Simulation summary

CuI [F-43m], in tension along [111], other stresses relaxed; DFT-r2SCAN; separation of the copper–iodine neighbours most extended by the load at 12.5% applied tensile strain: 2.748 Å; separation of the copper–iodine neighbours most extended by the load at 13.8% applied tensile strain: 2.815 Å; separation of the copper–iodine neighbours most extended by the load at 14.4% applied tensile strain: 2.860 Å; separation of the copper–iodine neighbours most extended by the load at 15% applied tensile strain: 3.483 Å